DFT results

r²SCAN+U predicts that Ruddlesden-Popper Fe<sub>2</sub>Sr<sub>3</sub>O<sub>6</sub> (I4/mmm, No. 139) has a theoretical density of 5.14 g/cc and an energy relative to the most stable decomposition products of -19 meV per atom.
DFT-r2SCAN predicts that CoMoP (Pnma, No. 62) has a theoretical density of 8.61 g/cc, an energy relative to the most stable decomposition products of -84 meV per atom, an atomization energy per atom of 5.14 eV atom⁻¹ and a DOS at the Fermi level of 0.36 per eV per atom.
DFT-HSE06 predicts that Cu<sub>2</sub>Se<sub>3</sub> (C2/c, No. 15) has a theoretical density of 5.56 g/cc and an energy relative to the most stable decomposition products of 9 meV per atom.
DFT-r2SCAN gives Al10Ge2O19 (P1) a theoretical density of 3.37 g/cc, an energy relative to the most stable decomposition products of 76 meV per atom and an atomization energy per atom of 6.10 eV atom⁻¹.